We ran DFT-r2SCAN on Mg₃NiO₄ in Pm3̄m and found that its density is 4.42 g/cm^3, its energy above the convex hull of competing phases is -10 meV per atom and its cohesive energy per atom is 5.18 eV/atom.